According to DFT-r2SCAN, Y3Sc2S7 [C2/m] has an electrons per atom (filled shells, Y 4d) of 1.8, an electrons per atom (filled shells, Sc 3d) of 1.7, an electrons per atom (filled shells, S 3p) of 4.8 and a band centre from the Fermi level (filled shells, S 3p) of -4.39 eV.